Simulation summary

Within rev-vdW-DF2, the dissociation step *NiO(CH$_{2}$CHCH$_{2}$) → *NiO + *CH$_{2}$CHCH$_{2}$ on the (111) facet of Ni (remark: this method missed its lab check) is found to have an E$_{TS}$ − E$_{IS}$, with the adsorbed reactant as initial state of 0.74 eV. the elementary step Al(CH$_{3}$CH(CH$_{3}$)O)(CH$_{3}$)$_{2}$* → Al(CH$_{3}$)$_{2}$* + CH$_{3}$CH(CH$_{3}$)O* over γ-TiAl(110) with Al termination was studied in rev-vdW-DF2 (remark: this method missed its lab check), where its E$_{TS}$ − E$_{IS}$, with the adsorbed reactant as initial state equals 0.81 eV and its E$_{TS}$ − E(gas-phase reactant) equals -1.09 eV. the formation of Ta(HF)NF$_{2}$* from Ta(NH)F$_{3}$* on the N-terminated (10$\bar{1}$1) facet of ε-phase TaN was studied in optB88-vdW//rev-vdW-DF2 (remark: the same calculation in rev-vdW-DF2 missed its lab check; a lower path, on which other bonds change too, may exist; the barrier may be too low, as DFT didn't follow the whole path; a much lower path may exist), where its E$_{TS}$ − E$_{IS}$, with the adsorbed reactant as initial state equals 2.49 eV. the reaction SiH3Cl* → SiH3* + Cl* on Si-terminated tetragonal MoSi2(112) precovered with 12.1 O per nm² (1.24 nm² cell) was studied in optB88-vdW//rev-vdW-DF2 (remark: the same calculation in rev-vdW-DF2 missed its lab check on clean surfaces' barriers; the surface itself rearranges; the layer has a lower arrangement that the search missed; may include a further rebuilding of the surface), where its E$_{TS}$ − E$_{IS}$, with the adsorbed reactant as initial state equals 1.25 eV and its E$_{a}$,rev (from separately adsorbed products) equals 1.11 eV. H$_{2}$* → 2 H* on Cp-precovered Ru(0001) (2.5 Cp/nm²) (A = 1.59 nm²) was studied in optB88-vdW//rev-vdW-DF2 (remark: the same calculation in rev-vdW-DF2 missed its lab check on clean surfaces' barriers; an adsorbed state may be short-lived; the top lies below the separated reactants or products), where its E$_{TS}$ − E$_{IS}$, with the adsorbed reactant as initial state equals -0.02 eV. Within rev-vdW-DF2, the elementary step Rh(CH$_{2}$CHCCH$_{2}$)* + * → Rh* + CH$_{2}$CHCCH$_{2}$* on Rh(111) (remark: this method missed its lab check; the saddle has no imaginary mode on a rigid slab) is found to have an E$_{TS}$ − E$_{IS}$, with the adsorbed reactant as initial state of 0.34 eV. Within optB88-vdW//rev-vdW-DF2, I atom transfer from adsorbed SiCl$_{2}$I to the Si-terminated TaSi$_{2}$(10$\bar{1}$2) surface, leaving SiCl$_{2}$* (remark: the same calculation in rev-vdW-DF2 missed its lab check) is found to have an E$_{TS}$ − E$_{IS}$, with the adsorbed reactant as initial state of 0.09 eV. the reaction Ti(N(CH3)2)* → Ti(CH3NCH2)* + H* on Si-terminated TiSi(210) (axes b < c < a) was studied in optB88-vdW//rev-vdW-DF2 (remark: the same calculation in rev-vdW-DF2 missed its lab check; the barrier may be too low, as DFT didn't follow the whole path), where its E$_{TS}$ − E$_{IS}$, with the adsorbed reactant as initial state equals 0.84 eV. Within rev-vdW-DF2, ScCl$_{3}$(ads) → ScCl$_{2}$(ads) + Cl(ads) on Al$_{3}$Sc(111) with mixed Al/Sc termination (remark: this method missed its lab check) is found to have an E$_{TS}$ − E$_{IS}$, with the adsorbed reactant as initial state of 0.69 eV and an E$_{TS}$ − E(gas-phase reactant) of -2.28 eV. the reaction CH2CH* → CH2C* + H* on Mo(111) was studied in RPBE//rev-vdW-DF2, where its E$_{TS}$ − E$_{IS}$, with the adsorbed reactant as initial state equals 0.41 eV. H atom transfer from adsorbed CH$_{3}$C(CH$_{2}$)CH$_{2}$ to the Si-terminated Mo$_{3}$Si(110) surface, leaving CH$_{3}$C(CH)CH$_{2}$* was studied in RPBE//rev-vdW-DF2, where its E$_{TS}$ − E$_{IS}$, with the adsorbed reactant as initial state equals 1.15 eV. Within rev-vdW-DF2, SiF$_{2}$N(CH$_{3}$)$_{2}$(ads) → N(CH$_{3}$)$_{2}$(ads) + SiF$_{2}$(ads) on NbSi$_{2}$(10$\bar{1}$2) with Si termination (remark: this method missed its lab check) is found to have an E$_{TS}$ − E$_{IS}$, with the adsorbed reactant as initial state of 0.99 eV. MoO(NH$_{2}$)Cl$_{2}$* → MoOCl$_{2}$* + NH$_{2}$* on the Mo/N-terminated β-Mo$_{2}$N(001) surface was studied in optB88-vdW//rev-vdW-DF2 (remark: the same calculation in rev-vdW-DF2 missed its lab check), where its E$_{TS}$ − E$_{IS}$, with the adsorbed reactant as initial state equals 1.20 eV. Within optB88-vdW//rev-vdW-DF2, the reaction Al(CH3)2Cl* → Al(CH3)2* + Cl* on Al-terminated θ-CuAl2(001) precovered with 6.8 CH3 per nm² (A = 1.46 nm²) (remark: the same calculation in rev-vdW-DF2 missed its lab check on clean surfaces' barriers; the surface itself rearranges; the layer rearranges into a higher form than its reference, and a lower one may exist; the saddle is mainly another motion than the bond's breaking) is found to have an E$_{TS}$ − E$_{IS}$, with the adsorbed reactant as initial state of 1.08 eV, an E$_{a}$,rev (from separately adsorbed products) of 0.38 eV and an E$_{TS}$ − E(gas-phase reactant) of 0.39 eV. Within r²SCAN+rVV10//rev-vdW-DF2, the reaction CH2NH* → CHNH* + H* on Si/Ti-terminated C54-TiSi2(131) (axes a < b < c) (remark: the same calculation in rev-vdW-DF2 missed its lab check) is found to have an E$_{TS}$ − E$_{IS}$, with the adsorbed reactant as initial state of 0.68 eV and an E$_{TS}$ − E(gas-phase reactant) of -1.77 eV. Within RPBE//rev-vdW-DF2, the SiCl$_{2}$I$_{2}$* ⟶ SiCl$_{2}$I* + I* dissociation on the mixed Ru/Si-terminated (110) facet of RuSi (CsCl type) (remark: it probably has a faster way to split; the reactant is unbound in this method, so this means little) is found to have an E$_{TS}$ − E$_{IS}$, with the adsorbed reactant as initial state of 0.18 eV. Within rev-vdW-DF2, ZnCl* + * → Zn* + Cl* on W(110), with * a surface site (remark: this method missed its lab check; the saddle is mainly another motion than the bond's breaking) is found to have an E$_{TS}$ − E$_{IS}$, with the adsorbed reactant as initial state of 0.02 eV. Within r²SCAN+rVV10//rev-vdW-DF2, the elementary step SiClN(C(CH$_{3}$)(NCH(CH$_{3}$)$_{2}$))(CH(CH$_{3}$)$_{2}$)* → SiN(C(CH$_{3}$)(NCH(CH$_{3}$)$_{2}$))(CH(CH$_{3}$)$_{2}$)* + Cl* over CoSi$_{2}$(111) with Si termination (remark: the same calculation in rev-vdW-DF2 missed its lab check; the saddle is mainly another motion than the bond's breaking) is found to have an E$_{TS}$ − E$_{IS}$, with the adsorbed reactant as initial state of 0.88 eV. Within rev-vdW-DF2, CNH$_{2}$(ads) → CNH(ads) + H(ads) on TiN(100) with mixed N/Ti termination (remark: this method missed its lab check) is found to have an E$_{TS}$ − E$_{IS}$, with the adsorbed reactant as initial state of 0.86 eV. the reaction OH* → H* + O* on Ni/Si-terminated NiSi(111) was studied in r²SCAN+rVV10//rev-vdW-DF2 (remark: the same calculation in rev-vdW-DF2 missed its lab check), where its E$_{TS}$ − E$_{IS}$, with the adsorbed reactant as initial state equals 1.00 eV. the decomposition of adsorbed Ti(N(CH$_{3}$)$_{2}$) to an adsorbed Ti atom and adsorbed N(CH$_{3}$)$_{2}$ on the Al-terminated (110) surface of Al$_{3}$Ti was studied in rev-vdW-DF2 (remark: this method missed its lab check; the program warned about an electronic state), where its E$_{TS}$ − E$_{IS}$, with the adsorbed reactant as initial state equals 0.87 eV. Within rev-vdW-DF2, the decomposition of adsorbed Al(N(CH$_{3}$)$_{2}$)2Cl to adsorbed Al(N(CH$_{3}$)$_{2}$)2 and adsorbed Cl on NiAl(110) terminated by both Al and Ni (remark: this method missed its lab check; the saddle has no imaginary mode on a rigid slab) is found to have an E$_{TS}$ − E$_{IS}$, with the adsorbed reactant as initial state of 0.85 eV and an E$_{TS}$ − E(gas-phase reactant) of -1.82 eV. N(CH$_{3}$)$_{3}$ transfer from adsorbed Al(N(CH$_{3}$)$_{3}$) to the Al-terminated RuAl(100) surface leaving an adsorbed Al atom was studied in optB88-vdW//rev-vdW-DF2 (remark: the same calculation in rev-vdW-DF2 missed its lab check; only an estimate, as no saddle converged), where its E$_{TS}$ − E$_{IS}$, with the adsorbed reactant as initial state equals 0.18 eV. the H-elimination step cyclo[C(CH$_{2}$CH$_{3}$)(O)CHCHCHCH]* → cyclo[C(CH$_{2}$CH$_{3}$)(O)CHCCHCH]* + H* on an Ir(211) slab was studied in RPBE//rev-vdW-DF2, where its E$_{TS}$ − E$_{IS}$, with the adsorbed reactant as initial state equals 1.07 eV. the elementary step Al(CH$_{3}$CH(CH$_{2}$)CH$_{3}$)2(Me-amd)* → Al(CH$_{3}$CH(CH$_{2}$)CH$_{3}$)(Me-amd)* + CH$_{3}$CH(CH$_{2}$)CH$_{3}$* over IrAl(110) with mixed Al/Ir termination (Me-amd: N,N'-dimethylacetamidinate) was studied in optB88-vdW//rev-vdW-DF2 (remark: the same calculation in rev-vdW-DF2 missed its lab check), where its E$_{TS}$ − E$_{IS}$, with the adsorbed reactant as initial state equals 0.23 eV and its E$_{TS}$ − E(gas-phase reactant) equals -2.16 eV. Within rev-vdW-DF2, cleavage of bromine from surface-bound SiH$_{3}$Br, with SiH$_{3}$ and Br both staying adsorbed, on tetragonal WSi$_{2}$(112) terminated by silicon (remark: this method missed its lab check) is found to have an E$_{TS}$ − E$_{IS}$, with the adsorbed reactant as initial state of 0.18 eV and an E$_{TS}$ − E(gas-phase reactant) of -0.21 eV.